First-principles data

r²SCAN with half a core hole predicts that an O atom (neighbours Ga at 1.91 Å (which has 4 O), In at 2.16 Å (5 O), In at 2.18 Å (6 O), In at 2.33 Å (6 O); 2.5 Å from the defect) at an O vacancy (charge 0; the missing O was bonded to 3 In and 1 Ga; nearest metals In at 2.1 Å, In at 2.1 Å, Ga at 2.2 Å, In at 2.4 Å and In at 2.6 Å) in amorphous indium gallium zinc oxide with an atomic ratio of In:Ga:Zn = 3:1:1 (1 eV line broadening, absolute energy scale set by the measured peak of ZnO) (remark: not checked against measurements; a learned potential made the glass; it may ionize in a larger cell) has an O K-edge absorption intensity at the top of peak 1 of 4 (as a cross section) of 1.15 Mb, an O K-edge XAS peak cross-section (peak 2 of 4) of 0.92 Mb, a maximum cross-section of the 3rd of 4 peaks in the O K-edge absorption spectrum of 0.86 Mb and a σ_peak (O K-edge, peak 4 of 4) of 0.45 Mb.
r²SCAN on r²SCAN+rVV10 geometries gives a C atom (in C2H6Al; bonded to 3 H and Al) of reacted AlMe3 (split into C2H6Al (on Hf and O) and CH3 (on Hf)) on bare m-HfO2(001) surface (surface coverage 0.95 nm⁻²) (remark: the surface is metastable, as it has a lower form; other products may be lower) a net Bader charge of the carbon atom in the ground state of -0.71 e, a q_Bader(C) with the core hole (hole charge included) of -1.38 e and an adsorbate's uptake of Bader electrons in response to core ionisation (overstates the charge transfer) of 0.17.
r²SCAN+rVV10//PBE0-D3(BJ) gives the gas-phase reaction Al(CH3O)(CH3)2 → Al(CH3)2 + CH3O (remark: not checked against measurements) a ΔH_298K of reaction of 460.2 kJ mol⁻¹.
ωB97M(2)//PBE0-D3(BJ) gives the gas-phase reaction SnMe3(nPr) → SnHMe3 + propene (remark: not checked against measurements) an enthalpy of activation, ΔH‡, at T = 298 K for one step of 316.8 kJ mol⁻¹.
CCSD(T)//ωB97X-D3(BJ) gives the gas-phase dissociation BCl2(OEt) → BCl2 + OEt (remark: not checked against measurements; a structure keeps a stray imaginary mode) a BDE at 0 K of 5.87 eV.
rev-vdW-DF2//r²SCAN+rVV10 predicts that the reaction AlBr2* + F* + HBr(g) → AlBr3* + HF(g) at a top Al atom (originally bonded to 3 O and 3 F) on F-terminated α-Al2O3(0001) (15.3 F/nm²) (surface area of 1.37 nm² per cell) (remark: not checked against measurements; a state may be metastable) has a reaction energy for uptake of the ligand of 0.82 eV.
PBE0-D3(BJ) predicts that the gas-phase reaction HfCp(OiPr)3 → HfCp(OiPr)2 + OiPr has a Hf-O bond distance to the departing ligand in the reactant complex of 1.927 Å, a total Wiberg-Mayer bond index to the leaving ligand of 0.98, a compliance-based force constant of the bond that breaks of 338 N/m, a net Bader charge on the leaving group in the reactant of -0.67 e and a vertical electronic dissociation energy (unrelaxed fragments) of 503 kJ mol⁻¹.
ωB97M-V//PBE0-D3(BJ) predicts that gaseous SbEt has a multiplicity (2S + 1) of the ground state of 3.
r²SCAN+rVV10 gives polar o-ZrO2 with 6.25% of the cations replaced by Al and 1.56% of the O sites left vacant as compensation ((001) film, -3% biaxial strain, one Zr30Al2O63 SQS) (remark: not checked against measurements) an a of 5.099 Å, a cell parameter b of 4.892 Å and a cell parameter c of 5.166 Å.
r²SCAN predicts that a Ga atom (bonded to 5 O; to 4 O without the defect; 3.88 Å from the defect) at an O vacancy (charge +2; the missing O was bonded to 3 In and 1 Ga; nearest metals Ga at 1.9 Å, In at 2.3 Å, In at 2.5 Å, In at 2.5 Å and In at 3.4 Å) in amorphous InGaO_x (In/Ga = 3/1) (remark: not checked against measurements; a learned potential made the glass; includes a lasting rearrangement of the glass; without the cell's charged background, about 0.2 eV higher per unit of positive charge; with the core hole its sign may differ) has a Ga 1s binding energy shift in the initial-state approximation, relative to the Ga mean in the pristine film of 0.60 eV and an initial-state Ga 1s core-level binding energy shift relative to the same atom in the defect-free structure of -0.01 eV.
r²SCAN + Boltzmann transport with a constant mean free path predicts that LaRh3Si2 in No. 191 (r2SCAN-relaxed structure) (remark: this method missed its lab check; the bands' parts of the mean Hall coefficient nearly cancel, so unequal scattering could change even its sign; so anisotropic that a polycrystal's value can lie far from the mean) has a 295 K ordinary Hall coeff. (low field, B along a, − for electrons, + for holes) of 3.59 ×10⁻¹⁰ m³/C, an ordinary Hall coefficient R_0 in the low-field limit (T = 295 K, H ∥ c, negative for electrons) of -11.4 ×10⁻¹⁰ m³/C and an ordinary R_H at 295 K (low-field limit, directional average, negative if electron-like) of -1.40 ×10⁻¹⁰ m³/C.
RPBE gives Ru at the symmetric Σ5 (310)[001] tilt GB in Mo (bcc) (1.27 solute atoms/nm²) (remark: the same calculation in r2SCAN missed its lab check) an E_seg at the most stable site (reference: most stable site in bulk Mo, negative = bound) of -0.65 eV.
HSE gives a C atom (bonded to 3 Si at 1.80 Å; 0.0 Å from the defect's centre; 0.8 Å into the 4H-SiC from the interface at the C face (000-1) of 4H-SiC) at a C dangling bond (backed by three Si) (charge -1; 0.8 Å into the 4H-SiC from the interface at the C face (000-1) of 4H-SiC) in a stack of 4H-SiC with SiO2 films on its polar faces (model 4) (remark: one small model of the interface) a q_IAO(C) in the ground state of -1.20 e.
harmonic transition-state theory on rev-vdW-DF2 predicts that CCN_ads → C2_ads + N_ads on silicon-terminated TiSi2(111) with the C54 structure (remark: this method missed its lab check on barriers; the surface itself rearranges; a much lower path may exist) has a log10 k_fwd (s⁻¹) at 200 °C of -0.3, a log10 k_fwd (s⁻¹) at 300 °C of 2.1, a log10 k_fwd (s⁻¹) at 400 °C of 3.8 and a log10 k_b (s⁻¹ per site, unit coverages) at 300 °C of -0.9.
r²SCAN+rVV10 predicts that one NO molecule in non-crystalline SiO2 (saddle-point configuration at one amorphous cell's Si9O9 ring bottleneck, nearest atom 2.7 Å from the center in the gas-free matrix, minimum penetrant–matrix distance N–O 2.57 Å) (remark: a learned potential made the glass; the search can miss sites where the gas takes an electron or reacts) has a highest harmonic eigenfrequency of the guest with the glass immobilised of 1960 1/cm, a 2nd highest harmonic eigenfrequency of the guest with the glass immobilised of 230 1/cm, a 3rd highest harmonic frequency of the guest (host atoms fixed) of 160 1/cm, a 4th largest harmonic wavenumber of the guest species with the host immobilized of 80 1/cm and a 5th largest harmonic wavenumber of the guest species with the host immobilized of 50 1/cm.
HSE06 (relaxed in HSE06) gives F occupying the oxygen site in underdense a-InGaZnO4 (ρ = 5.24 g cm⁻³) (4-fold O site, pre-defect distances 2.02/2.04 Å to Zn and 2.22/2.23 Å to In) (remark: a learned potential made the glass; not checked against measurements; one site in one model) a reaction energy ΔE for V_O (charge 0) + ½F2 → filled site (charge +1) with E_F at the conduction band minimum (negative if favourable) of -4.74 eV and a reaction energy ΔE for V_O (charge +2) + ½F2 → filled site (charge +1) with E_F at the conduction band minimum (negative if favourable) of -5.00 eV.